First-principles data

GdFe<sub>4</sub>Al<sub>8</sub> (I4/mmm), (001) biaxial strain, ε = -2.4%
functional: MACE-MPA-0 (machine-learned potential)
energy relative to the unstrained cell: 14.45 meV/atom
mean in-plane stress, positive in tension: -6.879 GPa

eta2-AlCu, (001) biaxial strain, ε = +1%
functional: EAM (force field)
energy relative to the unstrained cell: 2.285 meV/atom
mean in-plane stress, positive in tension: 2.701 GPa

CuInW<sub>2</sub>O<sub>8</sub> (C2/c), (001) biaxial strain, ε = -1%
functional: PET-OMAD-S (machine-learned potential)
energy relative to the unstrained cell: 1.268 meV/atom
mean in-plane stress, positive in tension: -1.783 GPa

SrZrO<sub>3</sub> (Pnma), under uniaxial strain of -3% in the [010] direction
functional: PET-OMat-S+D3(BJ) (machine-learned potential)
energy relative to the unstrained cell: 9.455 meV/atom
uniaxial stress, positive in tension: -7.463 GPa